DFT results

| Compound | Symmetry | System | Theory | Remark | Mean electron mass [m_e] |
|---|---|---|---|---|---|
| O3-NaScO2 | R-3m | +1% biaxial strain in the (0001) plane | PBEsol | - | 1.16 |
| cubic K3Sb | Fm-3m | - | PBEsol | - | 0.12 |
| B1 strontium monosulfide | - | -1% uniaxial strain parallel to [001] | optB86b-vdW | doubtful | 0.41 |
| magnesium germanium nitride (MgGeN$_2$) | R$\bar{3}$m | +3% (0001) biaxial strain | GLLB-SC | - | 0.21 |